Q: What does DFT-LDA give for a neutral copper antisite on the tungsten site in CuW (space group P4/mmm, #123) (biaxially strained by -3% in the (001) plane, cell of 32 atoms)?
A: The D(E) averaged from about 0.4 eV below to about 0.4 eV above EF is 0.602 states/eV per atom.

Q: What does r²SCAN give for C15 Co2Ta?
A: The D(E) averaged from about 0.4 eV below to about 0.4 eV above EF is 1.003 states/eV per atom, the DOS spin polarization near EF is 2.85 % and the largest single-site spin moment (m_max) is 1.438 Bohr magnetons.

Task: estimate the GGA-PBEsol result for a lithium-on-copper substitution (next to 9 Cu and 3 Ni) in Cu2AgNi (space group P21/m, #11) (6.25% Li substitution).
Answer: D(E) averaged from about 0.4 eV below to about 0.4 eV above EF 0.585 states/eV per atom

Q: What does GGA-PBEsol give for GaAuLi2 (space group F-43m, #216)?
A: The D(E) averaged from about 0.4 eV below to about 0.4 eV above EF is 0.302 states/eV per atom.

Q: What does GGA-PBEsol give for a neutral sulfur-site vacancy (3-fold site) in Ge3C2S2 (space group P3, #143) (simulation box of 28 atoms) (remark: doubtful: the cells may differ in a second way, such as a distortion that only some of them made, so their differences needn't come from the stated change)?
A: The D(E) averaged from about 0.4 eV below to about 0.4 eV above EF is 0.195 states/eV per atom.

Task: estimate the WC result for a neutral copper antisite on the sulfur site (5-fold site) in covellite CuS (space group P63/mmc, #194) (simulation box of 36 atoms).
Answer: D(E) averaged from about 0.4 eV below to about 0.4 eV above EF 0.282 states/eV per atom

Task: estimate the GGA-PBEsol result for Mo substituting for Ti in Zr2TiN3 (space group P-3m1) (1 in 4).
Answer: D(E) averaged from about 0.4 eV below to about 0.4 eV above EF 0.347 states/eV per atom

Q: What does DFT-LDA give for a neutral tin-site vacancy in SnGe7 (space group Pmm2, #25) (simulation box of 32 atoms)?
A: The D(E) averaged from about 0.4 eV below to about 0.4 eV above EF is 0.233 states/eV per atom.

Q: What does GGA-PBE give for a lead-on-indium substitution in InAl (space group P4/mmm, #123) (1/16 substitution) (remark: doubtful)?
A: The D(E) averaged from about 0.4 eV below to about 0.4 eV above EF is 0.407 states/eV per atom.

Q: What does GGA-PBE give for Ti4AlGeC2 (space group P-6m2) (under -1.2% of biaxial strain in the (0001) plane (on the ordered crystal's own axes))?
A: The D(E) averaged from about 0.4 eV below to about 0.4 eV above EF is 0.405 states/eV per atom.

Q: What does DFT-LDA give for an indium-on-tin substitution in Sn2Cd2Ni3 (space group C2/m, #12) (25% In substitution)?
A: The D(E) averaged from about 0.4 eV below to about 0.4 eV above EF is 0.629 states/eV per atom.

Task: estimate the GGA-PBEsol result for Nb4Ta4SiCN4 (space group C222, #21).
Answer: D(E) averaged from about 0.4 eV below to about 0.4 eV above EF 0.426 states/eV per atom and mixing energy relative to Ta2Nb2CN2 and Ta2Nb2SiN2 in the I-4m2 structure -8.147 meV per atom